{"formula": "Ti2FeGa2 intermetallic", "sg": "I41/amd", "xc": "DFT-r2SCAN", "field gradient Vzz (Ga) [×10²¹ V/m²]": 6.51, "field gradient's asymmetry (Ga)": 0.82, "quadrupole coupling size (Ga) [MHz]": 26.9, "highest NQR line (Ga) [MHz]": 14.9}
{"formula": "Mg2PdCuGa4 intermetallic", "sg": "Amm2", "xc": "DFT-r2SCAN", "field gradient Vzz (Pd) [×10²¹ V/m²]": 2.61, "field gradient's asymmetry (Pd)": 0.58, "quadrupole coupling size (Pd) [MHz]": 41.6, "highest NQR line (Pd) [MHz]": 11.8, "field gradient Vzz (Cu) [×10²¹ V/m²]": 1.28, "field gradient's asymmetry (Cu)": 0.97}